We ran r2SCAN on HSE06 geometries on a N–Zn defect pair (N_O–Zn_Sn) in rutile tin dioxide (charge 0, spin 1/2, about C1 symmetry, nucleus: Zn with 5 O at 1.92 to 2.22 Å, part of the defect, 2.46 Å from the atom with the most spin) and found that its eQV_zz/h (⁶⁷Zn) is 16.5 MHz and its N↑ − N↓ in the atom's Voronoi cell is 0.018 electrons.